RPBE on rescaled PBEsol geometries predicts that adsorbed C* on the (111) facet of cobalt metal (Fm$\bar{3}$m, #225) (unreconstructed, B step (close-packed, triangular microfacet), vicinal (332), terrace width 11.3 Å, 1 C per 7.3 Å of step, C at the step bonded to 1 terrace, 1 step-edge and 2 step-foot Co) has a local magnetic moment on C of 0.1 Bohr magnetons. r2SCAN with HSE06 band edges predicts that F on O's site in alpha-NbO2 (I41/a) (on the 16f site with 3 Nb neighbours at a mean 2.08 Å, with the pure elements as reservoirs) (remark: a lower state may be missing; not checked against measurements) has an E$_{form}$ (E$_{F}$ at midgap) of -0.17 eV and a favored charge state for the Fermi level at the gap center of 1 e. rev-vdW-DF2//r2SCAN+rVV10 gives the etch step (*NH)2(*O)Si(OH) + H2O(g) + H2O(g) → (*NH)2Si(OH)2 + *OH + H2O(g) (H2O breaking the Si-O back bond, with a second H2O as the proton's relay) on amorphous Si$_{2}$N$_{2}$O terminated with 1.7 NH$_{2}$, 3.4 OH and 3.4 NH groups per nm² (at the silicon atom that originally has 1.62 and 1.66 Å Si-O bonds and 1.70 and 1.73 Å Si-N bonds, losing the 1.66 Å bond, 1.18 nm² per cell) (remark: r2SCAN+rVV10 missed its lab check on barriers; its edge-sharing tetrahedra may be unusually reactive; one patch of a glass that a learned potential made; one site of one small amorphous model; the surface is metastable, as it has a lower form) an E$_{a}$ (from the adsorbed state) of 2.23 eV, a TS energy relative to isolated reactants of 0.83 eV and a transition-state energy relative to the adsorbed products of 1.77 eV. binary-encounter-Bethe (BEB) theory on G0W0 levels//ωB97X-D3(BJ) predicts that gaseous InCl2(NiPr2) (name: dichloro(diisopropylamido)indium) (remark: not checked against measurements) has an E(σ$_{max}$) for electron-impact ionization of 74 eV.